Within r²SCAN, the (100) surface of TaSn2Pb4SbO13 (P21, No. 4) is found to have a specific surface energy of 1.02 J/m².
The (010) surface of WBaON2 (Pna21, No. 33) was studied in r²SCAN, where its specific surface energy equals 1.02 J/m².
Within r²SCAN, the (110) surface of CsAlO2 (I4/mmm) (remark: may be polar) is found to have a specific surface energy of 1.58 J/m².
Within r²SCAN, the (11-23) surface of PbSr3O4 (R3m, No. 160) (remark: may be polar) is found to have a specific surface energy of 0.78 J/m².
The (0001) surface of GaLiGeSi4As2 (R3m, No. 160) was studied in r2SCAN+rVV10, where its specific surface energy equals 0.39 J/m².
The (02-21) surface of CdIn (R-3m) was studied in r2SCAN+rVV10, where its specific surface energy equals 0.65 J/m².
The (110) surface of BiRbO3 (Pm-3m, No. 221) was studied in r²SCAN, where its specific surface energy equals 0.81 J/m².
Within r²SCAN, the (11-20) surface of Ga3Ni4Mn (R-3m, No. 166) is found to have a specific surface energy of 1.45 J/m².
Within r²SCAN, the (120) surface of ordered Hf0.5Ti0.5O2 (Pca21, No. 29) is found to have a specific surface energy of 1.32 J/m².
Within r²SCAN, the (102) surface of Al2SnSe (I-42d) is found to have a specific surface energy of 0.62 J/m².
Within GGA-PBEsol, the (221) surface of TcReW2 (Fm-3m, No. 225) is found to have a specific surface energy of 3.34 J/m².
The (3-2-12) surface of K2Ba6Cd7Sn9Ge30 (R3) was studied in r2SCAN+rVV10 (remark: perhaps lowered by a distortion), where its specific surface energy equals 0.78 J/m².
Within r²SCAN, the (111) surface of GaInPt (F-43m, No. 216) is found to have a specific surface energy of 0.87 J/m².
Within r²SCAN, the (111) surface of Al3Ni4Mn (Im-3m, No. 229) is found to have a specific surface energy of 2.14 J/m².
The (001) surface of Cu2GeTe3 (Pnma, No. 62) was studied in r²SCAN, where its specific surface energy equals 0.29 J/m².
The (010) surface of TaNbNi6 (Pmm2) (no spin) was studied in r²SCAN, where its specific surface energy equals 2.44 J/m².
The (111) surface of TiCsBO4 (F-43m, No. 216) was studied in r²SCAN (remark: may be polar), where its specific surface energy equals 0.54 J/m².
The (001) surface of Al3Os2WGe2 (P4/mmm, No. 123) was studied in r²SCAN, where its specific surface energy equals 1.66 J/m².
Within r²SCAN, the (100) surface of ReMoSi2 (P21, No. 4) is found to have a specific surface energy of 2.40 J/m².
Within r2SCAN+U, the (010) surface of VFeO4 (P-1, No. 2) is found to have a specific surface energy of 0.73 J/m².
The (113) surface of LiSr2Ge3 (Fddd) was studied in r2SCAN+rVV10, where its specific surface energy equals 0.80 J/m².
The (02-21) surface of RuFePb2O6 (R3, No. 146) was studied in r²SCAN, where its specific surface energy equals 0.82 J/m².
The (11-23) surface of Ga3Co3O8 (R-3m, No. 166) was studied in r²SCAN (remark: may be polar), where its specific surface energy equals 1.66 J/m².
The (111) surface of NO2F (C2/c, No. 15) was studied in r2SCAN+rVV10, where its specific surface energy equals 0.11 J/m².
Within r²SCAN, the (100) surface of AuO (P42/mmc) is found to have a specific surface energy of 0.21 J/m².
Within r2SCAN+rVV10, the (101) surface of Pd2Li4GeTe (P-4m2, No. 115) is found to have a specific surface energy of 0.76 J/m².
The (201) surface of Ni3O4 (Cmmm, No. 65) was studied in r2SCAN+U, where its specific surface energy equals 1.25 J/m².
The (100) surface of uzonite (As4S5) was studied in r2SCAN+rVV10, where its specific surface energy equals 0.16 J/m².
The (001) surface of ordered Mg0.25Zn0.75Te (I-42m, No. 121) was studied in r2SCAN+rVV10, where its specific surface energy equals 0.52 J/m².
Within r²SCAN, the (01-15) surface of AlLiO2 (R-3m, No. 166) is found to have a specific surface energy of 0.02 J/m².
The (001) surface of Nb2Ti2PbBa2TlO12 (P-4m2, No. 115) was studied in r²SCAN, where its specific surface energy equals 0.87 J/m².
Within r²SCAN, the (401) surface of Zn8Si18O41(BO3)2 (C2) is found to have a specific surface energy of 1.00 J/m².